Crystal, Case, Method, C-Al distance at the transition state (a bond that the reaction forms) [Å], Si-F distance at the transition state (a bond that the reaction forms) [Å], Si-C distance at the transition state (a bond that the reaction breaks) [Å], F-Al distance at the transition state (a bond that the reaction breaks) [Å], Lower bound on the transition state's imaginary frequency [cm-1]
"fluorinated α-Al2O3(0001), with 15.3 F per nm²", "ligand transfer F* + Si(CH3)4 → CH3* + SiF(CH3)3, which hands CH3 to a top Al atom (originally bonded to 3 O and 3 F), 1.37 nm² cell", r2SCAN+rVV10, 1.95, 2.27, 2.78, 1.70, 200